Computed values

Formula, Case, Functional, Remark, Result
reaction Ru(Me-amd)2(CO)2* + O* → Ru(CH3NC(CH3)NCH2)(Me-amd)(CO)2* + OH* on Ru(0001) precovered with 5.0 O per nm², "1.59 nm² cell, Me-amd: N,N'-dimethylacetamidinate", harmonic transition-state theory on optB88-vdW//rev-vdW-DF2, "the same calculation in rev-vdW-DF2 missed its lab check on clean surfaces' barriers; may be too fast, as any rise to the separated fragments isn't counted", "log10 of the forward rate constant in s⁻¹ (200 °C, per site at unit coverages) -1.9; log10 of the forward rate constant in s⁻¹ (300 °C, per site at unit coverages) 0.6; log10 of the forward rate constant in s⁻¹ (400 °C, per site at unit coverages) 2.4"
the reaction NH3* → NH2* + H* on Ir(211) precovered with 14.6 F per nm², 1.09 nm² cell, harmonic transition-state theory on optB88-vdW//rev-vdW-DF2, "the same calculation in rev-vdW-DF2 missed its lab check on clean surfaces' barriers; the layer has a lower arrangement that the search missed; the barrier may be too high, as the path starts above the reactants' lowest state; the surface itself rearranges; the layer rearranges into a higher form than its reference, and a lower one may exist", "log10 of the forward rate constant in s⁻¹ (200 °C) -18.6; log10 of the forward rate constant in s⁻¹ (300 °C) -13.1; log10 of the forward rate constant in s⁻¹ (400 °C) -9.2; log10 of the reaction probability per collision from the gas (300 °C, if the layer doesn't block it) -6.8"
CO* elimination from Rh(acac)(CO)₂* to Rh(acac)(CO)* on Rh(211) precovered by 4.5 Si per nm², "1.78 nm² cell, acac: acetylacetonate", harmonic transition-state theory on optB88-vdW//rev-vdW-DF2, "the same calculation in rev-vdW-DF2 missed its lab check on clean surfaces' barriers; may be too fast, as any rise to the separated fragments isn't counted", log10 of the forward rate constant in s⁻¹ (200 °C) 3.7; log10 of the forward rate constant in s⁻¹ (300 °C) 5.1; log10 of the forward rate constant in s⁻¹ (400 °C) 6.1; log10 of the reaction probability per collision from the gas (300 °C) 0.0
bond-breaking step MoI₄* → MoI₃* + iodine adatom on molybdenum (110) with a preadsorbed CH₃ density of 7.1 nm⁻², lateral cell area: 1.12 nm², harmonic transition-state theory on rev-vdW-DF2, "this method missed its lab check on clean surfaces' barriers; the layer rearranges into a higher form than its reference, and a lower one may exist; an adsorbed state may be short-lived; may be too fast, as any rise to the separated fragments isn't counted", log10 of the forward rate constant in s⁻¹ (200 °C) 6.9; log10 of the forward rate constant in s⁻¹ (300 °C) 7.9; log10 of the forward rate constant in s⁻¹ (400 °C) 8.6
the reaction SiHCl3* → SiCl3* + H* on Si-terminated CoSi2(111) precovered with 16.1 Si per nm², 1.12 nm² cell, harmonic transition-state theory on optB88-vdW//rev-vdW-DF2, "the same calculation in rev-vdW-DF2 missed its lab check on clean surfaces' barriers; may be too fast, as any rise to the separated fragments isn't counted", log10 of the forward rate constant in s⁻¹ (200 °C) 5.8; log10 of the forward rate constant in s⁻¹ (300 °C) 7.0; log10 of the forward rate constant in s⁻¹ (400 °C) 7.8; log10 of the reaction probability per collision from the gas (300 °C) -5.2